Calculated properties

Q: What does WC give for an atomically thin sheet of BiGeSbTe₄?
A: The theoretical band gap is 0.89 eV.

Task: estimate the HSE result for NaLiAu<sub>2</sub>Se<sub>2</sub> in P4mm.
Answer: theoretical band gap 0.20 eV

Task: estimate the PBE0@PBE result for W<sub>2</sub>Mo<sub>2</sub>SSe<sub>7</sub> in P3m1 (-1.6% (0001) biaxial strain).
Answer: theoretical band gap 1.72 eV

Task: estimate the GW (G₀W₀@PBE) result for Na<sub>2</sub>NiO<sub>2</sub> in Immm.
Answer: theoretical band gap 2.21 eV